According to SevenNet-0 (machine-learned potential), Ni5CoFe2 (#47) (biaxially strained by -1.6% in the (100) plane) has a volume per atom of 10.9 Å³ per atom.